(112̄0) ordered In₀.₂Al₀.₈P surface (space group R3m), t_film = 7.8 Å by DFT-PBEsol → ionization energy 5.66 eV
La1 O3 Y1, (010)-oriented slab, ca. 8 Å thick, in the ordered crystal's own setting, outermost La sites occupied by Lu by WC → electron affinity (EA) 1.54 eV
Pb4 S2 Se5 Sn3 (space group C2), Bi substituting for Sn (next to 6 Se), 1 in every 6 substituted by DFT-PBEsol → calculated electronic gap between occupied and empty levels 0.000 eV
RuIr (space group R-3m), (11-20) surface, 6.7 Å film by DFT-PBEsol → γ_surf 3.39 J/m^2